DFT results

Crystal  Space group  Method  Result
BaMoAsO₆  P312  r²SCAN+U shifted to the HSE06 gap  n∞ 2.05; ε∞ 4.21; real part of the complex refractive index at 589 nm 2.15; Δn(λ → ∞) 0.119; Δn at 589 nm 0.170; E_onset (direct absorption, α = 1/μm) 2.41 eV
HgMnTeO6  P312  r²SCAN+U shifted to the HSE06 gap  n∞ 2.24; ε∞ 5.02; real part of the complex refractive index at 589 nm 2.35; Δn(λ → ∞) 0.123; Δn at 589 nm 0.146; Abbe number (νd) 14
Cu₂SiSeS₂  Imm2  r²SCAN shifted to the HSE06 gap  n∞ 2.78; ε∞ 7.74; real part of the complex refractive index at 589 nm 3.07; Δn(λ → ∞) 0.062; Δn at 589 nm 0.267; E_onset (direct absorption, α = 1/μm) 1.41 eV
MnV₃(PO₄)₆  P1  r²SCAN+U shifted to the HSE06 gap  n∞ 2.10; ε∞ 4.41; real part of the complex refractive index at 589 nm 2.44; Δn(λ → ∞) 0.032; Δn at 589 nm 0.248; E_onset (direct absorption, α = 1/μm) 2.12 eV
C₁₄H₁₈O₆  P1̄  r²SCAN+rVV10 shifted to the HSE06 gap  n∞ 1.68; ε∞ 2.83; real part of the complex refractive index at 589 nm 1.71; Δn(λ → ∞) 0.258; Δn at 589 nm 0.284; Abbe number (νd) 31
CoTi(PO₄)₂  P1  r²SCAN+U shifted to the HSE06 gap  n∞ 1.85; ε∞ 3.43; real part of the complex refractive index at 589 nm 1.92; Δn(λ → ∞) 0.028; Δn at 589 nm 0.036; E_onset (direct absorption, α = 1/μm) 2.64 eV
Cs₂TcIBr₅  I4mm  r²SCAN+rVV10 shifted to the HSE06 gap  n∞ 2.09; ε∞ 4.35; real part of the complex refractive index at 589 nm 2.27; Δn(λ → ∞) 0.075; Δn at 589 nm 0.143; E_onset (direct absorption, α = 1/μm) 2.55 eV
C₂H₈AsNO₃  P2₁  r²SCAN+rVV10 shifted to the HSE06 gap  n∞ 1.66; ε∞ 2.76; real part of the complex refractive index at 589 nm 1.68; Δn(λ → ∞) 0.029; Δn at 589 nm 0.032; Abbe number (νd) 43
Cu2CdGeSe2S2  C2  r²SCAN shifted to the HSE06 gap  n∞ 2.87; ε∞ 8.21; real part of the complex refractive index at 589 nm 3.19; Δn(λ → ∞) 0.144; Δn at 589 nm 0.169; E_onset (direct absorption, α = 1/μm) 1.24 eV
C₄H₂N₂O₄  P2₁2₁2₁  r²SCAN+rVV10 shifted to the HSE06 gap  n∞ 1.77; ε∞ 3.14; real part of the complex refractive index at 589 nm 1.82; Δn(λ → ∞) 0.213; Δn at 589 nm 0.241; Abbe number (νd) 21
Sr₆CaZr(BO₃)₆  R3̄  r²SCAN shifted to the HSE06 gap  n∞ 1.72; ε∞ 2.95; real part of the complex refractive index at 589 nm 1.74; Δn(λ → ∞) 0.011; Δn at 589 nm 0.011; Abbe number (νd) 58
CsN3S2O4  P21/c  r²SCAN shifted to the HSE06 gap  n∞ 1.79; ε∞ 3.19; real part of the complex refractive index at 589 nm 1.85; Δn(λ → ∞) 0.295; Δn at 589 nm 0.348; Abbe number (νd) 15